compound & case & theory & remark & thermodynamic charge transition level ε(+1/0) relative to the valence band maximum of monolayer WS2 [eV] & thermodynamic charge transition level ε(0/-1) relative to the valence band maximum of monolayer WS2 [eV] \\
\hline
O interstitial near the amorphous HfO2/monolayer WS2 interface & 0.3 Å into the monolayer WS2 from interface 1, bonded to 3 Hf at charge +1, bonded to 3 Hf at charge -2 & r2SCAN+rVV10 & one site in one model; one charge is only metastable; includes a wider rearrangement of the stack; the defect moves or rebonds away from this site; not converged with the cell's size; its depth differs with its charge; the same calculation in HSE06 missed its lab check & -1.23 & 1.86 \\